When In on Hf's site next to a vacancy of O in monoclinic HfO2 in P21/c (on the O site with 3 Hf neighbours at a mean 2.08 Å, net spin 1 μB at charge +2 and 0 μB at charge +1) is calculated with HSE06 + one-dimensional multiphonon theory (remark: the host also self-traps holes; from an extrapolated curve; such values missed their lab check badly, and real capture can be far faster), the σp(T = 300 K) for direct multiphonon capture of a hole at a defect of charge +1 is 6.6e-20 cm², the σp(T = 150 K) for direct multiphonon capture of a hole at a defect of charge +1 is 1.8e-22 cm², the σp(T = 450 K) for direct multiphonon capture of a hole at a defect of charge +1 is 9.7e-19 cm², the Cp (300 K, direct multiphonon capture, defect charge q = +1 before capture) is 4.4e-13 cm³/s and the Ea of the hole-capture cross-section σp(T) around 300 K (initial charge state q = +1) is 0.19 eV.
We ran HSE06 + one-dimensional multiphonon theory on Co at the Si position in 4H-SiC (h configuration on the Si sublattice, M(q = -1) = 4 μ_B, M(q = -2) = 3 μ_B) (remark: the spin is unsure; other routes probably dominate; such values missed their lab check badly, and real capture can be far faster) and found that its direct multiphonon electron capture cross-section at 300 K, charge state -1 is 4.1e-22 cm², its direct multiphonon electron capture cross-section at 150 K, charge state -1 is 9.1e-23 cm², its direct multiphonon electron capture cross-section at 450 K, charge state -1 is 1.3e-21 cm², its direct multiphonon rate coefficient for electron capture at T = 300 K into the defect with initial charge q = -1 is 8.2e-15 cm³/s and its activation energy of the electron capture cross-section near 300 K, charge state -1 is 0.06 eV.
When Ga on Si's site next to interstitial C in diamond cubic Si in Fd-3m (net spin 1 μB at charge 0 and 0 μB at charge -1, in a metastable form at charge -1) is calculated with r²SCAN + one-dimensional multiphonon theory with HSE06 coupling (remark: such values missed their lab check badly, and real capture can be far faster), the direct multiphonon electron capture cross-section at 300 K, charge state 0 is 1.5e-15 cm².
When interstitial Ag in β-Si3N4 in P63/m (net spin 1 μB at charge 0 and 0 μB at charge -1) is calculated with HSE06 + one-dimensional multiphonon theory (remark: depends on where the coupling is taken; such values missed their lab check badly, and real capture can be far faster), the direct multiphonon electron capture cross-section at 300 K, charge state 0 is 1.4e-15 cm², the direct multiphonon electron capture cross-section at 150 K, charge state 0 is 1.8e-15 cm², the direct multiphonon electron capture cross-section at 450 K, charge state 0 is 1.2e-15 cm², the direct multiphonon rate coefficient for electron capture at T = 300 K into the defect with initial charge q = 0 is 1.9e-08 cm³/s and the activation energy of the electron capture cross-section near 300 K, charge state 0 is -0.01 eV.
We ran DD-r²SCAN + one-dimensional multiphonon theory with HSE06 coupling on F at the N position in wurtzite GaN (μ_tot(q = +2) = 0 μB, μ_tot(q = +1) = 1 μB) (remark: one charge is never the lowest (negative U); one vibration describes it poorly; from an extrapolated curve; near or past the s-wave limit, so it only shows fast capture; such values missed their lab check badly, and real capture can be far faster) and found that its direct multiphonon electron capture cross-section at 300 K, charge state +2 is 1.4e-12 cm².